r²SCAN gives NaPr3Ge4O13 (P-1) a modulus of rigidity of 42 GPa and a Young's modulus of elasticity of 111 GPa.
r²SCAN predicts that Sr3Pd2Au3 (P-62m) has an average interband ε2 from 800 to 2500 nm of 16.9, an average C_abs/V of a small sphere in water (λ = 700–1350 nm) of 10.0 μm² per μm³ and an average C_abs/V of a small sphere in water (λ = 400–700 nm) of 24.5 μm² per μm³.
Boltzmann equation in r2SCAN+rVV10 predicts that CdZn2Te3 (Cc) has a fraction of the phonon thermal conductivity carried by interband tunneling at 300 K (r2SCAN BTE) of 2.07 %, a max-to-min anisotropy ratio of the phonon thermal conductivity at 300 K from r²SCAN BTE calculations of 1.11, a smallest principal value of the lattice thermal conductivity tensor at 300 K from the Boltzmann transport equation with r²SCAN of 5.49 W m-1 K-1, a mean fractional phonon linewidth at T = 300 K from r²SCAN Boltzmann transport calculations of 1.25 % and a directionally averaged lattice thermal conductivity κL at 300 K from the r2SCAN phonon BTE of 5.78 W m-1 K-1.
r²SCAN predicts that a (001)-oriented Sc2Hf3N4 surface (C2/m) has a surface formation energy of 2.18 J/m2.